Within r2SCAN+rVV10, AgZnGaSe3 in Cm, monoclinic (T/K = 300) is found to have a size of cubic forces relative to harmonic forces in per cent for classical thermal motion of 22, a four-phonon share of heat-carrying phonon scattering in per cent of 32 and a Wigner coherence term as a percentage of total κL of 5.
YCuS2 in Pnma, orthorhombic (T/K = 300) was studied in r2SCAN, where its size of cubic forces relative to harmonic forces in per cent for classical thermal motion equals 22, its four-phonon share of heat-carrying phonon scattering in per cent equals 21 and its Wigner coherence term as a percentage of total κL equals 12.
Within r2SCAN, BaRhRuO6 in P312, trigonal (T/K = 600) is found to have a size of cubic forces relative to harmonic forces in per cent for classical thermal motion of 23, a four-phonon share of heat-carrying phonon scattering in per cent of 14 and a Wigner coherence term as a percentage of total κL of 16.
beta-Lu2Si2O7 (T/K = 600) was studied in r2SCAN, where its size of cubic forces relative to harmonic forces in per cent for classical thermal motion equals 19, its four-phonon share of heat-carrying phonon scattering in per cent equals 18 and its Wigner coherence term as a percentage of total κL equals 10.
Sr6GaN5 in P63/mcm (at 300 K) was studied in r2SCAN, where its size of cubic forces relative to harmonic forces in per cent for classical thermal motion equals 18, its four-phonon share of heat-carrying phonon scattering in per cent equals 9 and its Wigner coherence term as a percentage of total κL equals 10.
RhNbO4 in I41md (at 600 K) was studied in r2SCAN, where its size of cubic forces relative to harmonic forces in per cent for classical thermal motion equals 20, its four-phonon share of heat-carrying phonon scattering in per cent equals 12 and its Wigner coherence term as a percentage of total κL equals 15.
CaAs2O6 in P-31m, trigonal (T/K = 300) was studied in r2SCAN, where its size of cubic forces relative to harmonic forces in per cent for classical thermal motion equals 11, its four-phonon share of heat-carrying phonon scattering in per cent equals 4 and its Wigner coherence term as a percentage of total κL equals 2.
Zn4OS3 in P-43m, cubic (T/K = 300) was studied in r2SCAN, where its size of cubic forces relative to harmonic forces in per cent for classical thermal motion equals 21, its four-phonon share of heat-carrying phonon scattering in per cent equals 18 and its Wigner coherence term as a percentage of total κL equals 1.
ordered MgTe0.75Se0.25 in R3m, rhombohedral (T/K = 300) was studied in r2SCAN+rVV10, where its size of cubic forces relative to harmonic forces in per cent for classical thermal motion equals 23, its four-phonon share of heat-carrying phonon scattering in per cent equals 17 and its Wigner coherence term as a percentage of total κL equals 1.
Within r2SCAN+rVV10, CrV2S6 in P2/c, monoclinic (T/K = 600) is found to have a size of cubic forces relative to harmonic forces in per cent for classical thermal motion of 24, a four-phonon share of heat-carrying phonon scattering in per cent of 11 and a Wigner coherence term as a percentage of total κL of 11.
LiCoPO4 in C2/c, monoclinic (T/K = 300) was studied in r2SCAN+U, where its size of cubic forces relative to harmonic forces in per cent for classical thermal motion equals 14, its four-phonon share of heat-carrying phonon scattering in per cent equals 7 and its Wigner coherence term as a percentage of total κL equals 6.
ordered Rb0.875Na0.125Si in Pa-3, cubic (T/K = 300) was studied in r2SCAN, where its size of cubic forces relative to harmonic forces in per cent for classical thermal motion equals 22, its four-phonon share of heat-carrying phonon scattering in per cent equals 16 and its Wigner coherence term as a percentage of total κL equals 51.